First-principles data

| Compound | Symmetry | Case | Theory | Remark | Result |
|---|---|---|---|---|---|
| Na19Sm13Bi8O40 | P1 | - | r2SCAN+rVV10 | 4f levels left out | theoretical band gap Eg 1.1 eV |
| Be3SbP4 | P21/m | - | r2SCAN+rVV10 | - | total magnetic moment per atom 0.0 μ_B/atom |
| LuFeSi2 | Cmcm | (150) surface | r²SCAN | - | vacuum work function 4.2 eV |
| Fe3AsO6 | R-3 | - | r2SCAN+U | - | E_form -1.4 eV/atom |
| NiPd2 | Immm | - | PBEsol | - | largest atomic magnetic moment 0.89 μB; volume magnetization μ0M 0.43 T; abs(P(EF)) 81 %; FM stabilisation energy against the most favourable competing order 36 meV per magnetic atom |
| Fe3Sn | Pmmn | - | r²SCAN | - | ρ 8.39 g/cm³; energy relative to the most stable decomposition products 115 meV/atom; cohesive energy per atom 4.20 eV/atom; DOS at the Fermi level 0.49 per eV per atom |
| LiYVO4 | Pnma | - | r2SCAN+U | - | largest atomic magnetic moment 0.71 μB; volume magnetization μ0M 0.00 T; FM stabilisation energy against the most favourable competing order -2 meV per magnetic atom |
| ZnBe2Si3N6 | Cm | - | r²SCAN | - | volume per atom 9 A^3/atom |